Computed values

With DFT-r2SCAN, we obtain for orthorhombic SrAl₄O₇ (Pmn2₁) (at 300 K) a cubic forces at classical thermal displacements percent of harmonic of 14, a four phonon percent of heat carrying phonons scattering of 12 and a tunnelling percent of conductivity of 26.